First-principles data

1. As substituting for Si at the WSi2(110)/Si(111) interface, incorporated dose: 1.95x10^14 at/cm2: r²SCAN (remark: the contact is strongly strained; an idealized interface; this method failed its lab check) segregation energy (from the interior of Si) -0.59 eV, segregation energy (from the interior of WSi2) -1.51 eV, partition energy (inside WSi2 less inside Si) 0.93 eV
2. Si0.5Ge0.5/Si(001) heterostructure with an interfacial Ge or Si atom replaced by Tl, incorporated dose: 1.69x10^14 at/cm2: r²SCAN (remark: the alloy is an ordered stand-in) segregation energy (from the interior of Si) -0.24 eV, segregation energy (from the interior of Si0.5Ge0.5) 0.05 eV, partition energy (inside Si0.5Ge0.5 less inside Si) -0.29 eV
3. Hf in place of Ni at the interface of NiSi(100) on Si(111), 1.3×10¹⁴ per cm²: HSE (remark: another sort of site lies lower; the contact is strongly strained; an idealized interface; the same calculation in r2SCAN failed its lab check) segregation energy (from the interior of NiSi) -1.13 eV
4. Si0.5Ge0.5/Si(110) heterostructure with an interfacial Ge or Si atom replaced by P, incorporated dose: 1.19x10^14 at/cm2: HSE (remark: the alloy is an ordered stand-in) segregation energy (from the interior of Si) 0.00 eV, segregation energy (from the interior of Si0.5Ge0.5) -0.01 eV, partition energy (inside Si0.5Ge0.5 less inside Si) 0.01 eV
5. Cl as an interstitial at the interface of NiSi0.5Ge0.5(10-1) on Si0.5Ge0.5(111), 1.88×10¹⁴ per cm²: r²SCAN (remark: an idealized interface; this method failed its lab check) segregation energy (from the interior of Si0.5Ge0.5) -2.26 eV, segregation energy (from the interior of NiSi0.5Ge0.5) -3.81 eV, partition energy (inside NiSi0.5Ge0.5 less inside Si0.5Ge0.5) 1.54 eV
6. Se substituting for Ge at the NiGe(212)/Ge(001) interface, incorporated dose: 1.55x10^14 at/cm2: HSE (remark: the contact is strongly strained; the reference site may not be converged; an idealized interface; the same calculation in r2SCAN failed its lab check) segregation energy (from the interior of Ge) -1.77 eV, segregation energy (from the interior of NiGe) -0.69 eV, partition energy (inside NiGe less inside Ge) -1.08 eV
7. S substituting for As at the TiN(001)/In0.5Ga0.5As(001) interface, incorporated dose: 0.72x10^14 at/cm2: r²SCAN (remark: the reference site may not be converged; an idealized interface; this method failed its lab check on Si and Ge) segregation energy (from the interior of In0.5Ga0.5As) -1.14 eV
8. chlorine in an interstitial site at the dimer-containing SiO2/Si(001) interface, incorporated dose: 1.69x10^14 at/cm2: r²SCAN (remark: a lone dopant may differ; an idealized interface; this method failed its lab check) segregation energy (from the interior of Si) -2.91 eV, potential step from the dopant (rise of SiO2's bands against Si's) -0.18 eV
9. Br_i at the Si0.75Ge0.25/Si(001) heterointerface, incorporated dose: 1.69x10^14 at/cm2: r²SCAN (remark: the alloy is an ordered stand-in) segregation energy (from the interior of Si) -0.18 eV, segregation energy (from the interior of Si0.75Ge0.25) 0.02 eV, partition energy (inside Si0.75Ge0.25 less inside Si) -0.20 eV
10. Pt in place of Au at the interface of Au(001) on GaAs(001), 1.56×10¹⁴ per cm²: HSE (remark: an idealized interface; the same calculation in r2SCAN failed its lab check on Si and Ge) segregation energy (from the interior of Au) -0.41 eV
11. substitutional Pt on the Mo site at the MoSi2(110)/Si(001) interface, incorporated dose: 1.12x10^14 at/cm2: HSE (remark: another sort of site lies lower; an idealized interface; the same calculation in r2SCAN failed its lab check) segregation energy (from the interior of MoSi2) -2.00 eV, shift of the electron barrier (doped less clean) -0.07 eV
12. P substituting for Si at the Er3Si5(11-21)/Si(001) interface, incorporated dose: 1.69x10^14 at/cm2: HSE (remark: the reference site may not be converged; a lone dopant may differ; an idealized interface; the same calculation in r2SCAN failed its lab check) segregation energy (from the interior of Si) -1.39 eV, segregation energy (from the interior of Er3Si5) -0.57 eV, partition energy (inside Er3Si5 less inside Si) -0.83 eV
13. Ni in place of W at the interface of WSi2(110) on Si(111), 0.49×10¹⁴ per cm²: r²SCAN (remark: another sort of site lies lower; the contact is strongly strained; an idealized interface; this method failed its lab check) segregation energy (from the interior of WSi2) -0.96 eV
14. As substituting for Ge or Si at the SiO2/Si0.75Ge0.25(001) interface, incorporated dose: 1.66x10^14 at/cm2: r²SCAN (remark: a nearly equal site gives another shift; an idealized interface; this method failed its lab check) segregation energy (from the interior of Si0.75Ge0.25) 0.09 eV
15. Na as an interstitial at the interface of Ge on Si(110), 1.59×10¹⁴ per cm²: r²SCAN segregation energy (from the interior of Si) -0.36 eV, segregation energy (from the interior of Ge) 0.01 eV, partition energy (inside Ge less inside Si) -0.37 eV
16. Cu_i at the AlN/GaN(0001) heterointerface, incorporated dose: 2.85x10^14 at/cm2: HSE segregation energy (from the interior of GaN) 0.18 eV, segregation energy (from the interior of AlN) -0.53 eV, partition energy (inside AlN less inside GaN) 0.71 eV
17. S impurity on a mixed (Ge,Si) site at the interface between NiSi0.5Ge0.5(010) and Si0.5Ge0.5(001), incorporated dose: 1.62x10^14 at/cm2: HSE (remark: a lone dopant may differ; an idealized interface; the same calculation in r2SCAN failed its lab check) segregation energy (from the interior of Si0.5Ge0.5) -1.54 eV, segregation energy (from the interior of NiSi0.5Ge0.5) -0.64 eV, partition energy (inside NiSi0.5Ge0.5 less inside Si0.5Ge0.5) -0.90 eV, shift of the electron barrier (doped less clean) -0.01 eV
18. Sn in place of Si at the interface of WSi2(110) on Si(111), 1.95×10¹⁴ per cm²: r²SCAN (remark: the contact is strongly strained; an idealized interface; this method failed its lab check) segregation energy (from the interior of Si) -0.30 eV, segregation energy (from the interior of WSi2) -2.45 eV, partition energy (inside WSi2 less inside Si) 2.15 eV
19. As substituting for Si at the Ti5Si3(10-11)/Si(001) interface, incorporated dose: 1.69x10^14 at/cm2: r²SCAN (remark: another sort of site lies lower; the contact is strongly strained; an idealized interface; this method failed its lab check) segregation energy (from the interior of Si) -1.12 eV, segregation energy (from the interior of Ti5Si3) 0.03 eV, partition energy (inside Ti5Si3 less inside Si) -1.15 eV
20. substitutional P at the SiO2/Si(001) interface, Si site, dimer model, incorporated dose: 1.69x10^14 at/cm2: r²SCAN (remark: an idealized interface; this method failed its lab check) segregation energy (from the interior of Si) -0.27 eV
21. B in place of Si at the interface of CoSi2(001) on Si(001), sevenfold, 1.69×10¹⁴ per cm²: HSE (remark: another sort of site lies lower; the contact is strongly strained; the reference site may not be converged; an idealized interface; the same calculation in r2SCAN failed its lab check) segregation energy (from the interior of Si) -0.48 eV, segregation energy (from the interior of CoSi2) -1.21 eV, partition energy (inside CoSi2 less inside Si) 0.74 eV
22. substitutional Te on the As site at the Ag(110)/GaAs(110) interface, incorporated dose: 0.73x10^14 at/cm2: r²SCAN (remark: the reference site may not be converged; an idealized interface; this method failed its lab check on Si and Ge) segregation energy (from the interior of GaAs) -0.85 eV
23. O as an interstitial at the interface of Al(001) on Ge(001), 1.55×10¹⁴ per cm²: r²SCAN (remark: an idealized interface; this method failed its lab check) segregation energy (from the interior of Ge) -2.37 eV, segregation energy (from the interior of Al) -0.07 eV, partition energy (inside Al less inside Ge) -2.30 eV, shift of the electron barrier (doped less clean) 0.03 eV
24. Sb substituting for Si at the ScSi(010)/Si(001) interface, incorporated dose: 1.69x10^14 at/cm2: HSE (remark: a lone dopant may differ; an idealized interface; the same calculation in r2SCAN failed its lab check) segregation energy (from the interior of ScSi) -0.44 eV, partition energy (inside ScSi less inside Si) -0.80 eV
25. Bi substituting for Si at the TiSi(111)/Si(001) interface, incorporated dose: 0.56x10^14 at/cm2: r²SCAN (remark: the reference site may not be converged; an idealized interface; this method failed its lab check) segregation energy (from the interior of Si) -0.96 eV, segregation energy (from the interior of TiSi) -2.47 eV
26. yttrium substitution for nickel at the type B interface between NiSi2(111) and Si(111), incorporated dose: 1.95x10^14 at/cm2: r²SCAN (remark: another sort of site lies lower; a lone dopant may differ; an idealized interface; this method failed its lab check) segregation energy (from the interior of NiSi2) -2.99 eV
27. substitutional N on the O site at the Au(001)/β-Ga2O3(100) interface, incorporated dose: 2.83x10^14 at/cm2: r²SCAN (remark: an idealized interface; this method failed its lab check on Si and Ge) segregation energy (from the interior of β-Ga2O3) -1.47 eV, shift of the electron barrier (doped less clean) 0.50 eV
28. B in place of Si at the interface of ZrSi(001) on Si(111), 0.49×10¹⁴ per cm²: r²SCAN (remark: a nearly equal site gives another shift; the contact is strongly strained; the reference site may not be converged; an idealized interface; this method failed its lab check) segregation energy (from the interior of Si) -0.41 eV, segregation energy (from the interior of ZrSi) -0.63 eV
29. In in place of Si at the interface of PtSi(110) on Si(111), 1.3×10¹⁴ per cm²: HSE (remark: an idealized interface; the same calculation in r2SCAN failed its lab check) segregation energy (from the interior of Si) -2.20 eV, segregation energy (from the interior of PtSi) -0.92 eV, partition energy (inside PtSi less inside Si) -1.28 eV, shift of the electron barrier (doped less clean) 0.09 eV
30. NiSi2(110) contact to Si(110) with antimony substituted for silicon at the interface, incorporated dose: 1.59x10^14 at/cm2: HSE (remark: a nearly equal site gives another shift; an idealized interface; the same calculation in r2SCAN failed its lab check) segregation energy (from the interior of Si) -0.65 eV, segregation energy (from the interior of NiSi2) -1.21 eV, partition energy (inside NiSi2 less inside Si) 0.56 eV, shift of the electron barrier (doped less clean) -0.14 eV
31. substitutional Mn on the Al, Ga or In site at the In0.5Al0.5As/In0.5Ga0.5As(001) heterointerface, incorporated dose: 1.44x10^14 at/cm2: HSE segregation energy (from the interior of In0.5Ga0.5As) 0.02 eV, segregation energy (from the interior of In0.5Al0.5As) -0.07 eV, partition energy (inside In0.5Al0.5As less inside In0.5Ga0.5As) 0.09 eV
32. B substituting for Si at the PtSi(110)/Si(111) interface, incorporated dose: 1.3x10^14 at/cm2: HSE (remark: an idealized interface; the same calculation in r2SCAN failed its lab check) segregation energy (from the interior of Si) -0.99 eV, segregation energy (from the interior of PtSi) -1.19 eV, partition energy (inside PtSi less inside Si) 0.20 eV, shift of the electron barrier (doped less clean) 0.43 eV